Simulation summary

Within r2SCAN+rVV10, Al₂O₃-HfO₂ glass (38.9 mol% Al₂O₃, balance HfO₂) (remark: a learned potential made the glass; this method failed its lab check; its conductivities tend to be low) is found to have an Allen–Feldman κ at 600 K of 1.17 W/mK. Within r2SCAN+rVV10, Te₆₃Se₂₁Ge₁₆ glass (remark: a learned potential made the glass; this method failed its lab check; its conductivities tend to be low) is found to have an Allen–Feldman κ at 100 K of 0.117 W/mK, an Allen–Feldman κ at 150 K of 0.121 W/mK, an Allen–Feldman κ at 200 K of 0.122 W/mK, an Allen–Feldman κ at 250 K of 0.123 W/mK, an Allen–Feldman κ at 400 K of 0.124 W/mK and an Allen–Feldman κ at 500 K of 0.124 W/mK. HfO₂-Nb₂O₅-ZrO₂ glass (25 mol% ZrO₂ and 13.6 mol% Nb₂O₅, balance HfO₂) was studied in r2SCAN+rVV10 (remark: a learned potential made the glass; this method failed its lab check; its conductivities tend to be low), where its Allen–Feldman κ at 600 K equals 1.04 W/mK. Li₂O/CaO-doped SiO₂ glass (11.1 mol% Li₂O and 6.7 mol% CaO) was studied in r2SCAN+rVV10 (remark: a learned potential made the glass; this method failed its lab check; its conductivities tend to be low), where its Allen–Feldman κ at 600 K equals 1.11 W/mK. SiO₂-MgO-TiO₂ glass (39 mol% MgO and 5 mol% TiO₂, balance SiO₂) was studied in r2SCAN+rVV10 (remark: a learned potential made the glass; this method failed its lab check; its conductivities tend to be low), where its Allen–Feldman κ at 100 K equals 0.489 W/mK, its Allen–Feldman κ at 150 K equals 0.711 W/mK, its Allen–Feldman κ at 200 K equals 0.864 W/mK, its Allen–Feldman κ at 250 K equals 0.972 W/mK, its Allen–Feldman κ at 400 K equals 1.15 W/mK and its Allen–Feldman κ at 500 K equals 1.21 W/mK. Within r2SCAN+rVV10, amorphous Ta50Ti35Pb15 oxide (remark: a learned potential made the glass; this method failed its lab check; its conductivities tend to be low) is found to have an Allen–Feldman κ at 600 K of 0.814 W/mK. amorphous Ge19Te81 was studied in r2SCAN+rVV10 (remark: a learned potential made the glass; this method failed its lab check; its conductivities tend to be low), where its Allen–Feldman κ at 600 K equals 0.131 W/mK. Sb₀.₆Te₀.₄ glass was studied in r2SCAN+rVV10 (remark: a learned potential made the glass; this method failed its lab check; its conductivities tend to be low), where its Allen–Feldman κ at 600 K equals 0.168 W/mK. amorphous In56Sn24Zn20 oxide was studied in r2SCAN+rVV10 (remark: a learned potential made the glass; this method failed its lab check; its conductivities tend to be low), where its Allen–Feldman κ at 100 K equals 0.454 W/mK, its Allen–Feldman κ at 150 K equals 0.597 W/mK, its Allen–Feldman κ at 200 K equals 0.696 W/mK, its Allen–Feldman κ at 250 K equals 0.764 W/mK, its Allen–Feldman κ at 400 K equals 0.866 W/mK and its Allen–Feldman κ at 500 K equals 0.896 W/mK. Within r2SCAN+rVV10, Al₂O₃-SiO₂-TiO₂ glass (33.8 mol% SiO₂ and 12.3 mol% TiO₂, balance Al₂O₃) (remark: a learned potential made the glass; this method failed its lab check; its conductivities tend to be low) is found to have an Allen–Feldman κ at 600 K of 1.57 W/mK. Zr₀.₉₄Hf₀.₀₆O₂ glass was studied in r2SCAN+rVV10 (remark: a learned potential made the glass; this method failed its lab check; its conductivities tend to be low), where its Allen–Feldman κ at 600 K equals 1.22 W/mK. Te₅₉Sb₂₂Se₁₉ glass was studied in r2SCAN+rVV10 (remark: a learned potential made the glass; this method failed its lab check; its conductivities tend to be low), where its Allen–Feldman κ at 600 K equals 0.161 W/mK.